Calculated properties

Within DFT-r2SCAN, tetragonal beryllium telluride (space group P4_2/mnm) (at 2 GPa) is found to have a lowest optical phonon at the zone centre (negative if imaginary) of 12.06 cm⁻¹, a mean lattice thermal conductivity at 300 K of 27.77 W/(m K), a lattice thermal conductivity across the c axis at 300 K of 21.85 W/(m K), a lattice thermal conductivity along the c axis at 300 K of 39.62 W/(m K) and a mean lattice thermal conductivity at 300 K with a single isotope of each element of 33.38 W/(m K).
Within DFT-PBEsol, ReNi5 (space group P-62m) is found to have a calculated band gap of 0.00 eV.
A15 Mo3Sn (-3% biaxial strain in the (001) plane) was studied in HISS, where its volume equals 15.4 Å³ per atom.
Within DFT-r2SCAN, hexagonal magnesium boron nitride (space group P6_3/mmc) (-1.5% uniaxial strain along [1-100]) is found to have a static dielectric constant of 8.7.